First-principles data

When VNbS5 (#129) is calculated with PET-MAD-S 1.6 (machine-learned potential) (remark: without LO-TO splitting), the top optical phonon is 522 cm-1.

When Sc3Au2Zn (P4/mmm) is calculated with rev-vdW-DF2, the density of states within about 0.2 eV of the Fermi level is 0.785 states/eV per atom.

When BiSnTe3 (#11) is calculated with HSE (remark: doubtful: it includes the strain energy of another functional's geometry), the energy of formation is -0.20 eV/atom.

When LaY2Sc3O9 (Cm) (on the lattice of LaY2Lu3O9) is calculated with r²SCAN (remark: doubtful), the hole mass (harmonic mean over directions) is 3.701 m_e.